Simulation summary

Q: What does r2SCAN give for RaGaGeH in P3m1 (remark: with a line 93% as strong at 1235 cm⁻¹)?
A: The position of the strongest IR band is 856 cm-1.

Task: estimate the PBEsol, Reuss's bound at 300 K result for Al₄Pd₃Ru in Im3̄m.
Answer: PBEsol Reuss bulk modulus K_R at 300 K 174.9 GPa

Task: estimate the r2SCAN+rVV10 result for PtTe in R-3m.
Answer: exfoliation energy normalised by in-plane area 41.0 meV/Å²

Q: What does r2SCAN+rVV10 give for F₆NaRbSn in Pbcn?
A: The heat of formation is -3.00 eV/atom.

Q: What does r2SCAN+rVV10 give for CdNa₂SnTe₄ in I4̄2m?
A: The calculated density is 5.31 g/cm^3, the formation energy ΔE_cp relative to the most competing phases is 9 meV atom⁻¹ and the cohesion energy is 2.77 eV/atom.

Q: What does r2SCAN give for NbPt in P4/mmm?
A: The heat of formation is -0.71 eV/atom.

Task: estimate the r2SCAN+rVV10 result for Fe₃PdPt₂ in Cmmm.
Answer: heat of formation -0.27 eV/atom

Task: estimate the HSE06 result for AsIMg₂ in P3m1.
Answer: calculated lowest direct bandgap 2.47 eV

Q: What does PBEsol give for Rh₂Tc in P6₃/mmc?
A: The bulk resistivity at room temperature is 10.3 μΩ cm.

Task: estimate the r2SCAN result for LaLiO₇Ta₂ in I4̄m2.
Answer: heat of formation -3.19 eV/atom

Q: What does r2SCAN give for C₂GaV₃ in P6₃/mmc?
A: The calculated density is 6.31 g/cm^3, the formation energy ΔE_cp relative to the most competing phases is -4 meV atom⁻¹, the cohesion energy is 5.95 eV/atom and the electronic density of states at the Fermi level N(E_F) is 0.57 per eV per atom.

Task: estimate the r2SCAN result for Li₂O₃Si in Cmc2₁.
Answer: max. k_t² 13.0 %, piezoelectric charge coefficient d_33 along the direction of its maximum 10.1 pC/N, piezoelectric coefficient e_33 along the direction of its maximum 1.23 C/m2, highest e31,f of a substrate-clamped film 0.66 C/m2, highest longitudinal piezoelectric g constant 128.0 mV m/N and highest thin-film figure of merit for energy harvesting (e31,f²/ε) 6.8 GPa